Task: estimate the HISS result for an O vacancy near the interface of Al2O3 on cation-terminated In0.5Ga0.5As(001) (4.5 Å into the amorphous Al2O3 from interface 2, the lower cation-terminated (001) face of In0.5Ga0.5As against Al2O3, at a site bonded to 3 Al, Fermi level at the VBM of In0.5Ga0.5As, against O2 molecules) (remark: one site in one model; a lower structure may be missing; not checked against measurements).
Answer: formation energy (charge +2) 2.55 eV